Calculated properties

[r²SCAN+rVV10] Ga₁₁AlO₁₈ (space group P3, trigonal): formation enthalpy = -2.2 eV atom⁻¹
[r²SCAN+rVV10] half-Heusler HfIrSb (space group F4̄3m, cubic): formation enthalpy = -1.0 eV atom⁻¹
[r²SCAN] Nd5NSe4 (space group C2/m): formation enthalpy = -2.0 eV atom⁻¹
[r²SCAN] Sc₂ZrTaRu₄ (space group P4/mmm, tetragonal): formation enthalpy = -0.7 eV atom⁻¹
[r²SCAN] BaZn₃Al₂ (space group Cmcm, orthorhombic): formation enthalpy = -0.2 eV atom⁻¹
[r²SCAN+rVV10] Sn(SO₄)F₂ (space group P2₁/c, monoclinic): formation enthalpy = -1.8 eV atom⁻¹
[r²SCAN] YCo₃O₆ (space group C2/m, monoclinic): formation enthalpy = -2.0 eV atom⁻¹
[r²SCAN+rVV10] OsSiS (space group Pmn2₁, orthorhombic): formation enthalpy = -0.4 eV atom⁻¹
[GGA-PBEsol] BaZr₆C₃O₆ (space group P3̄1m, trigonal): formation enthalpy = -2.4 eV atom⁻¹
[r²SCAN] Cs₃GaCrN₄ (space group Pnna, orthorhombic): formation enthalpy = -0.3 eV atom⁻¹
[r²SCAN] Na₃Ta₈N₁₂ (space group P3̄1m, trigonal): formation enthalpy = -1.1 eV atom⁻¹
[r²SCAN] CaSnI₄ (space group P2/m, monoclinic): formation enthalpy = -1.2 eV atom⁻¹
[r²SCAN] Sc2TaC3 (space group P-3m1): formation enthalpy = -0.6 eV atom⁻¹
[r²SCAN] BaRh₂Se₄ (space group P2₁/m, monoclinic): formation enthalpy = -1.0 eV atom⁻¹
[r²SCAN] Cs₂Cu₃Se₄ (space group C2/m, monoclinic): formation enthalpy = -0.6 eV atom⁻¹
[r²SCAN+rVV10] ZnSbSe₂S (space group P3̄m1, trigonal): formation enthalpy = -0.4 eV atom⁻¹
[HSE06] V₆O₇ (space group R3̄, rhombohedral): formation enthalpy = -2.6 eV atom⁻¹
[r²SCAN] ScH₂I (space group P2₁/m, monoclinic): formation enthalpy = -0.8 eV atom⁻¹
[r²SCAN+rVV10] Tl₂Zn₅Te₆ (space group Pm, monoclinic): formation enthalpy = -0.5 eV atom⁻¹
[r²SCAN+rVV10] MnSnO₄ (space group P2₁/c, monoclinic): formation enthalpy = -2.0 eV atom⁻¹
[r²SCAN] NiZr2N3 (space group P21/m): formation enthalpy = -1.3 eV atom⁻¹
[r²SCAN] Mg12Pt10Zn3 (space group R3m): formation enthalpy = -0.7 eV atom⁻¹
[r²SCAN+rVV10] CaLa₂Sb₂ (space group P4/mbm, tetragonal): formation enthalpy = -1.3 eV atom⁻¹
[r²SCAN+U] Ni₉O₁₄ (space group P1̄, triclinic): formation enthalpy = -0.9 eV atom⁻¹
[r²SCAN] Ba₉In₃O₂ (space group P3̄m1, trigonal): formation enthalpy = -1.1 eV atom⁻¹
[r²SCAN] BiNbO₄ (space group Cmc2₁, orthorhombic): formation enthalpy = -2.3 eV atom⁻¹
[r²SCAN] Ba3Cu2Sc2O5Se2 (space group I4/mmm): formation enthalpy = -2.6 eV atom⁻¹
[HSE06] MgZnSi2N4 (space group Pc): formation enthalpy = -1.1 eV atom⁻¹
[r²SCAN+rVV10] KNaIn₂Te₄ (space group P4/mcc, tetragonal): formation enthalpy = -0.8 eV atom⁻¹
[r²SCAN+rVV10] LiRh₄In₅ (space group P4/m, tetragonal): formation enthalpy = -0.5 eV atom⁻¹
[GGA-PBEsol] Sc₄ZrN₅ (space group I4/mmm, tetragonal): formation enthalpy = -2.1 eV atom⁻¹
[HSE06] Y₇Cu₁₆AuO₃₂ (space group P1, triclinic): formation enthalpy = -1.5 eV atom⁻¹